HfGaAl2 (P4/mmm, No. 123); SG4 (remark: without LO-TO splitting); highest phonon wavenumber at q = 0 (without LO–TO splitting): 314 cm^-1
YAl2Si2 (C2/m, No. 12); HSE03; computed band gap E_g: 0.00 eV [lab value: YAl2Si2 (CaAl2Si2 type, P-3m1): band gap = 0 eV (a metal, no gap)]
D022 niobium trialuminide, -1% strain applied along the [100] axis; PET-OMat-S (machine-learned potential); min. optical phonon freq. at Γ (imag. as negative): 175.0 cm^-1
PtCu2 (Fm-3m, No. 225), in the PtAl2 lattice; r2SCAN+SOC; density of states within about 0.2 eV of the Fermi energy: 0.411 states/eV per atom
calcium indium oxide (Cmcm, No. 63); PBEsol; bulk modulus K: 147 GPa
ScIrSi (P-62m, No. 189); r2SCAN; theoretical density: 9.378 g/cm3; mean distance to the closest neighbouring atom: 2.577 Å; cell parameter a: 6.538 Å; length of lattice vector c: 3.806 Å; mean distance between the iridium site and the 4 closest atoms: 2.503 Å
Ti6AuPd (Pm-3, No. 200); SCAN+rVV10; heat of formation: -0.52 eV atom⁻¹
In2GaAsPSb (Cm); PBEsol; shear modulus (VRH average): 29.48 GPa; Young's modulus (Voigt–Reuss–Hill average): 75.46 GPa; polycrystalline Poisson's ratio ν (Hill average): 0.280; Vickers hardness (empirical model): 4.452 GPa; polycrystalline longitudinal sound velocity: 4.239 km s⁻¹; v_t (polycrystal): 2.344 km s⁻¹
MgScNO (P4/mmm, No. 123); r2SCAN+rVV10; computed lowest direct band-gap energy E_dir: 1.255 eV
InGa3P3As (Amm2, No. 38), +0.5% strain applied along the [001] axis; PBEsol; V/N: 22.0 Å³/atom
SrMg2P2 (I4/mmm, No. 139); MACE-MPA-0 (machine-learned potential); V/N: 22.6 Å³/atom
Y4In3GaSe2 (Pm, No. 6), +1.6% strain applied along the [010] axis; PET-OMat-S (machine-learned potential); V/N: 25.6 Å³/atom
LaAu2ZnAl (I-4m2, No. 119); r2SCAN+SOC; V/N: 20.8 Å³/atom
GaAl4AsSb4 (R3m, No. 160); PBEsol (remark: without LO-TO splitting); highest phonon wavenumber at q = 0 (without LO–TO splitting): 350 cm^-1
KMgCuS2 (P2/c, No. 13); HSE06; computed lowest direct band-gap energy E_dir: 3.711 eV
Sn3PtS6Se2 (P3m1, No. 156), -2.4% strain applied along the [11-20] axis; rVV10 (remark: without LO-TO splitting); highest phonon wavenumber at q = 0 (without LO–TO splitting): 333 cm^-1